First-principles data

AcOsSi2 (P21/m), 189Os Mössbauer spectrum / r2SCAN / isomer shift δ at the Os site referred to the iridium-189 source -0.01 mm/s / osmium nuclear quadrupole coupling e²Qq -7.93 mm/s / principal EFG component Vzz at the Os site -11.1 ×10²¹ V/m² / electric field gradient asymmetry η at the osmium nucleus 0.34
Al2Os2GdB (P4/mmm), 189Os Mössbauer spectrum / r2SCAN / isomer shift δ at the Os site referred to the iridium-189 source 0.11 mm/s / osmium nuclear quadrupole coupling e²Qq -15.01 mm/s / principal EFG component Vzz at the Os site -21.1 ×10²¹ V/m² / electric field gradient asymmetry η at the osmium nucleus 0.94
Os4PuP12 (Im-3), 189Os Mössbauer spectrum / r2SCAN / isomer shift δ at the Os site referred to the iridium-189 source -0.05 mm/s / osmium nuclear quadrupole coupling e²Qq 12.45 mm/s / principal EFG component Vzz at the Os site 17.5 ×10²¹ V/m² / electric field gradient asymmetry η at the osmium nucleus 0.08
OsMg2CaH8 (P-3m1), 189Os Mössbauer spectrum / r2SCAN / isomer shift δ at the Os site referred to the iridium-189 source -0.05 mm/s / osmium nuclear quadrupole coupling e²Qq 0.82 mm/s / principal EFG component Vzz at the Os site 1.15 ×10²¹ V/m² / electric field gradient asymmetry η at the osmium nucleus 0.00
Y2Os2Ge2B (C2/m), 189Os Mössbauer spectrum / r2SCAN / isomer shift δ at the Os site referred to the iridium-189 source -0.26 mm/s / osmium nuclear quadrupole coupling e²Qq -6.44 mm/s / principal EFG component Vzz at the Os site -9.05 ×10²¹ V/m² / electric field gradient asymmetry η at the osmium nucleus 0.86
W2OsB2 (Pnnm), 189Os Mössbauer spectrum / r2SCAN / isomer shift δ at the Os site referred to the iridium-189 source 0.00 mm/s / osmium nuclear quadrupole coupling e²Qq 12.98 mm/s / principal EFG component Vzz at the Os site 18.2 ×10²¹ V/m² / electric field gradient asymmetry η at the osmium nucleus 0.58
marcasite-type osmium diphosphide, 189Os Mössbauer spectrum / r2SCAN / isomer shift δ at the Os site referred to the iridium-189 source 0.19 mm/s / osmium nuclear quadrupole coupling e²Qq 30.27 mm/s / principal EFG component Vzz at the Os site 42.5 ×10²¹ V/m² / electric field gradient asymmetry η at the osmium nucleus 0.65
filled skutterudite Os4NdP12, 189Os Mössbauer spectrum / r2SCAN / isomer shift δ at the Os site referred to the iridium-189 source -0.01 mm/s / osmium nuclear quadrupole coupling e²Qq 14.06 mm/s / principal EFG component Vzz at the Os site 19.7 ×10²¹ V/m² / electric field gradient asymmetry η at the osmium nucleus 0.00